DFT results

[PBEsol] Cu3AsS4 in No. 215, Pb on the Cu site (Pb(Cu)), 1 in 12: average distance from the dopant site to its 4 nearest neighbors = 2.764 Å, ΔV/V (per-atom volumes) = 5.106 %